{"compound": "reaction Mo(PhEt)2* → Mo(PhEt)* + PhEt* on Mo(321) precovered with 7.8 H per nm²", "system": "1.67 nm² cell, PhEt: ethylbenzene", "method": "r2SCAN+rVV10//rev-vdW-DF2", "remark": "the same calculation in rev-vdW-DF2 missed its lab check on clean surfaces' barriers; DFT didn't follow the whole path", "ΔEa,app (covered − clean), with gas-phase reference states [eV]": 1.03}
{"compound": "the reaction CH3OH* → CH3* + OH* on Ru(0001) precovered with 5.9 C2H5 per nm²", "system": "1.02 nm² cell", "method": "RPBE//rev-vdW-DF2", "remark": "the program warned about an electronic state; a lower path, on which other bonds change too, may exist; it binds differently on the clean surface", "ΔEa,app (covered − clean), with gas-phase reference states [eV]": 1.28}
{"compound": "HCOOH* → CHOH* + O* on acac-precovered Rh(211) (1.7 acac/nm²)", "system": "1.78 nm² cell, acac: acetylacetonate", "method": "r2SCAN+rVV10//rev-vdW-DF2", "remark": "the same calculation in rev-vdW-DF2 missed its lab check on clean surfaces' barriers; the slab's lower magnetic state isn't used; the clean surface's cell may differ in width", "ΔEa,app (covered − clean), with gas-phase reference states [eV]": 0.12}
{"compound": "the reaction Ir(EtCp)(cod)* → Ir(cyclo[C(CHCH3)CHCHCHCH])(cod)* + H* on Ir(111) precovered with 3.7 CO per nm²", "system": "1.61 nm² cell, cod: 1,5-cyclooctadiene", "method": "rev-vdW-DF2", "remark": "this method missed its lab check on clean surfaces' barriers; it binds differently on the clean surface", "ΔEa,app (covered − clean), with gas-phase reference states [eV]": 0.00}